First-principles data

[r2SCAN+rVV10] short-circuited W(110)/Pca2_1-HfO₂(001)/W(110) heterostructure, 8 cation planes thick, bcc W strained to fit the film, abrupt single-domain model, polarization counted from cubic fluorite, with 1/2 O added for each outermost cation at its top interface, polarized toward the top interface, at the interface that the polarization points toward (remark: not checked against measurements): areal density of contacts from the film's O to the electrode's W = 17.8 per nm², shortest length of contacts from the film's O to the electrode's W = 2.06 Å, mean length of contacts from the film's O to the electrode's W = 2.15 Å, areal density of contacts from the film's Hf to the electrode's W = 29.3 per nm², shortest length of contacts from the film's Hf to the electrode's W = 2.88 Å, mean length of contacts from the film's Hf to the electrode's W = 3.34 Å